Crystal, Case, Theory, Remark, Distance from the attacked Si to the molecule's Br [Å]
non-crystalline SiC hydrogenated to 42 at.% H (cell formula Si40C44H60), "reaction Si-H + HBr → Si-Br + H2 of one molecule with one Si-H bond, at one 1.48 Å bond picked as typical, with the attacked Si bonded to 1 H, 1 C and 2 Si, and the leaving H to 1 Si, in the product", r²SCAN+rVV10, the glass is a bond-switching model, 2.28